compound; space group; experiment; functional; enthalpy of formation [eV atom⁻¹]
SrLa2NiTe5 (strontium lanthanum nickel telluride); P1; -; DFT-r2SCAN; -1.41
TiMoN3; C2/m; -; DFT-r2SCAN; -1.05
intermetallic Ca7Ni13; Pmna; -; DFT-r2SCAN; -0.11
Pd2HfO5 (palladium hafnium oxide); R-3m; -; DFT-r2SCAN; -1.44
LaNi2Au3Sb4; Pm; -; r²SCAN+rVV10; -0.38
intermetallic SrSn2; P-3m1; -; r²SCAN+rVV10; -0.62
GaSi5 (gallium silicide); Pm-3n; -; DFT-r2SCAN; 0.18
Ru2O3; R-3c; -; DFT-r2SCAN; -0.92
Y2TaPdS6 (yttrium tantalum palladium sulfide); P21/c; -; r²SCAN+rVV10; -1.58
Y2FeS5; Pnnm; -; r²SCAN+rVV10; -1.61
Rb3Sb2Br9; P-3m1; -; HSEsol; -1.22
Zr3O2 (zirconium oxide); R-3m; -; DFT-r2SCAN; -2.11
Mn5Ni5Ga2; Amm2; -; DFT-r2SCAN; -0.26
Ta2NiO4Se2; Amm2; -; r²SCAN+rVV10; -2.05
Zn2FeScO5 (zinc iron scandium oxide); Pm; -; r²SCAN+U; -2.32
FeNi5Ge3 (iron nickel germanide); Pnma; -; DFT-r2SCAN; -0.17
RhOSe; C2/c; -; r²SCAN+rVV10; -0.67
Ag2CoGe2Te5; R-3m; -; r²SCAN+rVV10; -0.01
MgMnSiO4 olivine; -; -; r²SCAN+U+rVV10; -2.84
intermetallic VAu; P4/nmm; -; DFT-r2SCAN; -0.10
Ni3AgAs3 (nickel silver arsenide); P2/m; -; r²SCAN+rVV10; -0.22
Ca3CrO4 (calcium chromium oxide); Pmmm; -; DFT-r2SCAN; -2.87
intermetallic AmCo2; I41/amd; -; DFT-r2SCAN; 0.15
Au2ZrOSe4; P1; -; r²SCAN+rVV10; -1.00
Y2RuO5; P63/mmc; -; DFT-r2SCAN; -2.73
Li4TeO5; I4/m; -; DFT-r2SCAN; -1.89
Cd9Sb4As2; C2/m; -; HSE06+D3; 0.03
Ga2Se (gallium selenide); P-3m1; -; r²SCAN+rVV10; -0.37
tetradymite-type Bi2Te2Se; R-3m; formation enthalpy = -0.232 eV/atom; rev-vdW-DF2; -0.29
Sn2O (tin oxide); P4/nmm; -; r²SCAN+rVV10; -0.88
WRe3N (tungsten rhenium nitride); P63mc; -; DFT-r2SCAN; -0.12
LaYSiS5; P4/nmm; -; r²SCAN+rVV10; -1.68